Simulation summary

When AgIn3Sb2Te2 in #115 is calculated with r²SCAN+rVV10, the percent expansion of the a axis for 1% volume expansion is 0.33 and the % change in c per 1% change in cell volume is 0.34.

When the lanthanum nickel oxide La4NiO8 in #65 is calculated with r²SCAN+U, the percent expansion of the a axis for 1% volume expansion is 0.32, the percentage b-axis strain at 1% volumetric strain is 0.31 and the % change in c per 1% change in cell volume is 0.36.

We ran DFT-r2SCAN on the thorium ruthenium silicide ThRu2Si2 in #139 and found that its percent expansion of the a axis for 1% volume expansion is 0.27 and its % change in c per 1% change in cell volume is 0.45.

We ran DFT-r2SCAN on the yttrium hafnium oxide Y2HfO5 in #62 and found that its percent expansion of the a axis for 1% volume expansion is 0.39, its percentage b-axis strain at 1% volumetric strain is 0.28 and its % change in c per 1% change in cell volume is 0.34.

We ran DFT-r2SCAN on beta-MoGe2 and found that its percent expansion of the a axis for 1% volume expansion is 0.34 and its % change in c per 1% change in cell volume is 0.33.

We ran r²SCAN+rVV10 on WSeS in #187 and found that its percent expansion of the a axis for 1% volume expansion is 0.11 and its % change in c per 1% change in cell volume is 0.78.

We ran r²SCAN+rVV10 on ReCl3 in R-3m and found that its percent expansion of the a axis for 1% volume expansion is 0.03 and its % change in c per 1% change in cell volume is 0.94.

When YPt2Sn intermetallic in #194 is calculated with DFT-r2SCAN, the percent expansion of the a axis for 1% volume expansion is 0.27 and the % change in c per 1% change in cell volume is 0.47.

When Ba2ZrSe2S2 in I4/mmm is calculated with r²SCAN+rVV10, the percent expansion of the a axis for 1% volume expansion is 0.30 and the % change in c per 1% change in cell volume is 0.39.

When the lead selenide PbSe3 in #11 is calculated with r²SCAN+rVV10, the percent expansion of the a axis for 1% volume expansion is 0.26, the percentage b-axis strain at 1% volumetric strain is 0.09 and the % change in c per 1% change in cell volume is 0.51.

When the hafnium zirconium oxide Hf7ZrO16 in #119 is calculated with DFT-r2SCAN, the percent expansion of the a axis for 1% volume expansion is 0.24 and the % change in c per 1% change in cell volume is 0.52.

We ran DFT-r2SCAN on Bi2O2Te in #139 and found that its percent expansion of the a axis for 1% volume expansion is 0.24 and its % change in c per 1% change in cell volume is 0.52.